Ba3PdAu (space group C2/m) was studied in r²SCAN, where its interband ε2 (0.5 eV) equals 41, its interband ε2 (0.75 eV) equals 40, its interband ε2 (1 eV) equals 26, its interband ε2 (1.25 eV) equals 18, its interband ε2 (1.5 eV) equals 10 and its interband ε2 (2 eV) equals 7.9.

LaPd4In2Sn (space group R-3m, #166) was studied in r²SCAN, where its interband ε2 (3 eV) equals 9.0 and its interband ε2 (5 eV) equals 6.6.

Sr2SnBiN (space group P4/mmm) was studied in r²SCAN+rVV10, where its interband ε2 (0.5 eV) equals 30, its interband ε2 (0.75 eV) equals 35, its interband ε2 (1 eV) equals 29, its interband ε2 (1.25 eV) equals 22, its interband ε2 (1.5 eV) equals 17 and its interband ε2 (2 eV) equals 13.

PdPtAgSn (space group F-43m) was studied in r²SCAN, where its interband ε2 (0.5 eV) equals 68, its interband ε2 (0.75 eV) equals 16, its interband ε2 (1 eV) equals 5.9, its interband ε2 (1.25 eV) equals 3.1, its interband ε2 (1.5 eV) equals 2.7 and its interband ε2 (2 eV) equals 6.4.